Calculated properties

Compound & Space group & System & Theory & Energy relative to the unstrained cell [meV/atom] & Mean in-plane stress, positive in tension [GPa] \\
\hline
AgZnAsO4 & I-4 & under biaxial strain of +0.75% in the (001) plane & MACE-MPA-0 (machine-learned potential) & 0.403 & 0.547 \\
LaBrI2 & Cmcm & under biaxial strain of -1.5% in the (010) plane & r²SCAN+D3(BJ) & 3.692 & -1.082 \\